DFT results

At the RPBE level, an isolated Rh adatom on the clean, W-terminated WC(0001) surface (unreacted adsorbed state) (remark: the same calculation in r2SCAN+rVV10 missed its lab check) shows a binding energy against the free atom (positive if bound) of 5.33 eV.
At the r²SCAN+rVV10 level, one ruthenium atom adsorbed on the bare (001) face of β-phase Mo<sub>2</sub>N (unreacted adsorbed state) (remark: this method missed its lab check; rests on an intact structure that is metastable against reacting with the surface; the slab's magnetism may be an artefact) shows a binding energy against the free atom (positive if bound) of 5.05 eV.
According to RPBE, a single Ti adatom on clean ZrN(100) (unreacted adsorbed state) (remark: the same calculation in r2SCAN+rVV10 missed its lab check) has a binding energy against the free atom (positive if bound) of 2.87 eV.
At the r²SCAN+rVV10 level, an isolated Al adatom on the clean, Ti-terminated TiN(111) surface (unreacted adsorbed state) (remark: this method missed its lab check; the slab's magnetism may be an artefact) shows a binding energy against the free atom (positive if bound) of 3.81 eV.